DFT results

PBEsol+DMFT run on MnFe6Ga6 (Immm) finished: highest long-lived on-site d-electron moment in the paramagnetic (PM) phase = 3.543 μ_B, largest instantaneous d-electron local moment = 3.681 μ_B
PBEsol+DMFT run on W3VS8 (P-6m2, no. 187) finished: highest long-lived on-site d-electron moment in the paramagnetic (PM) phase = 0.472 μ_B, largest instantaneous d-electron local moment = 1.803 μ_B, quasiparticle mass renormalization = 1.441
PBEsol+DMFT run on V8Cr (I4/mmm, no. 139) finished: highest long-lived on-site d-electron moment in the paramagnetic (PM) phase = 0.272 μ_B, largest instantaneous d-electron local moment = 1.963 μ_B, quasiparticle mass renormalization = 1.300
PBEsol+DMFT run on YTi2Ge4 (Immm, no. 71) finished: highest long-lived on-site d-electron moment in the paramagnetic (PM) phase = 0.141 μ_B, largest instantaneous d-electron local moment = 1.643 μ_B, quasiparticle mass renormalization = 1.130
PBEsol+DMFT run on Na2ScTiO4 (P2/m, no. 10), keeping the Na2ScCrO4 lattice finished: highest long-lived on-site d-electron moment in the paramagnetic (PM) phase = 0.881 μ_B, largest instantaneous d-electron local moment = 1.336 μ_B
PBEsol+DMFT run on VTiNbS6 (Cm), -0.75% uniaxial strain along [010] finished: highest long-lived on-site d-electron moment in the paramagnetic (PM) phase = 0.747 μ_B, largest instantaneous d-electron local moment = 1.875 μ_B, quasiparticle mass renormalization = 1.460
PBEsol+DMFT run on NaNbS2 (P-6m2, no. 187) finished: highest long-lived on-site d-electron moment in the paramagnetic (PM) phase = 0.000 μ_B, largest instantaneous d-electron local moment = 1.652 μ_B
PBEsol+DMFT run on MgCrSi4O10 (P4/ncc, no. 130) finished: highest long-lived on-site d-electron moment in the paramagnetic (PM) phase = 3.913 μ_B, largest instantaneous d-electron local moment = 3.966 μ_B